Task: estimate the r2SCAN+rVV10 result for Os₂HfSi in Fm3̄m.
Answer: theoretical band gap 0.83 eV

Task: estimate the r2SCAN+U result for Ti₂Ge₂O₅ in Pnma.
Answer: theoretical band gap 0.49 eV